Calculated properties

crystal	symmetry	lab value	theory	smallest direct gap from eigenvalue self-consistent GW0 [eV]
SrIn2P2	P63/mmc	-	evGW0 from r2SCAN	1.17
In6WO12	R-3	-	evGW0 from r2SCAN	4.08
GaAl3P4	P3m1	-	evGW0 from r2SCAN	3.11
Al6Ca2SrC6	Pnma	-	evGW0 from r2SCAN	2.48
AlBiTeO6	P312	-	evGW0 from r2SCAN	4.93
MgS2	Pa-3	-	evGW0 from r2SCAN	4.86
carborundum (SiC)	Pnnm	SiC (3C, F-43m): smallest direct gap 6.0 eV (298 K)	evGW0 from r2SCAN	4.21
ordered Mg0.5Zn0.5Te	I-42d	-	evGW0 from r2SCAN	3.62